Calculated properties

PdTa2Te2SSe3, sheet by MACE-MPA-0 (machine-learned potential) => alloy formation energy referenced to the corresponding PdTa2S3Se3 and PdTa2Te3Se3 sheets -0.757 meV/atom
PdTa2TeS2Se3, nanosheet by MACE-MPA-0 (machine-learned potential) => alloy formation energy referenced to the corresponding PdTa2S3Se3 and PdTa2Te3Se3 sheets 10.27 meV/atom